First-principles data

When MgPdTe (#216) is calculated with r²SCAN+rVV10, the B0 is 87 GPa.

When LiLa2CuO2Te2 (#115) is calculated with r²SCAN, the B0 is 65 GPa.

We ran r²SCAN on Mg3Co4GaSnGe3 (#129) and found that its B0 is 92 GPa.

When RbDySe2 (R-3m) is calculated with r²SCAN+rVV10, the B0 is 42 GPa.

When NiW5Mo2S14 (#1) is calculated with r²SCAN+rVV10, the B0 is 80 GPa.

When Zn20Ge2Si18AsN39 (#1) is calculated with r²SCAN, the B0 is 201 GPa.

When ordered W0.5Mo0.5Se2 (#51) is calculated with r²SCAN+rVV10, the B0 is 51 GPa.

When V9S16 (#12) is calculated with r²SCAN, the B0 is 27 GPa.